Computed values

* rock-salt scandium monophosphide (No. 225): optB88-vdW bulk modulus 104 GPa
* Pd (Fm-3m): PBE bulk modulus 168 GPa; vs experiment: bulk modulus = 189 GPa (fcc)
* B2 ScAg: PET-OMat-S (machine-learned potential) bulk modulus 77 GPa
* zinc-blende cadmium(II) selenide (No. 216): r2SCAN bulk modulus 52 GPa; vs experiment: CdSe (P63mc): bulk modulus = 55 GPa
* rock-salt scandium monosulphide: r2SCAN bulk modulus 107 GPa
* TaWMo2 (No. 10): PET-MAD-S 1.6 (machine-learned potential) bulk modulus 196 GPa
* TiWCN (R3m): PET-MAD-S 1.6 (machine-learned potential) bulk modulus 262 GPa
* Ga2AsBi (No. 115): PBE+D3(BJ) (remark: doubtful: the cell is unstable against strain in DFT) bulk modulus 50 GPa
* CaYb (Pmmn): PBEsol bulk modulus 17 GPa
* In4PAs3 (No. 25): PET-MAD-S 1.6 (machine-learned potential) bulk modulus 58 GPa
* Cd4SSeTe2 (No. 156), ordered, space group P3m1, 30% unlike pairs: SevenNet-l3i5 (machine-learned potential) bulk modulus 38 GPa
* CaPb2Sb2 (No. 164): PBEsol bulk modulus 38 GPa
* CrFeO3 (No. 155): rigid-ion Morse (force field) bulk modulus 233 GPa
* SnGe (F-43m): PET-OMat-S (machine-learned potential) bulk modulus 43 GPa
* barium zirconium trisulfide (No. 156): optB88-vdW bulk modulus 63 GPa
* Ni2SO (P4/mmm): PET-MAD-S 1.6 (machine-learned potential) bulk modulus 166 GPa